compound; symmetry; method; atomic volume [A^3/atom]
Cu5AlZnGa; Fmm2; DFT (PBEsol); 12